Calculated properties

At the r²SCAN level, Ti3NiRh2GaAl2 in Amm2 shows a CIE L* of 79, a CIELAB a* of 1, a b* coordinate in CIELAB colour space of -1 and a C* of 2. According to r²SCAN, Hf2TiAlC in P4/mmm has a CIE L* of 74, a CIELAB a* of -1, a b* coordinate in CIELAB colour space of -6 and a C* of 6. At the r²SCAN level, CaAu3In3 in Pmmn shows a CIE L* of 83, a CIELAB a* of 6, a b* coordinate in CIELAB colour space of -1 and a C* of 6. According to r²SCAN, MnCuAl2 in P4/mmm has a CIE L* of 81, a CIELAB a* of 0.00, a b* coordinate in CIELAB colour space of -2 and a C* of 2.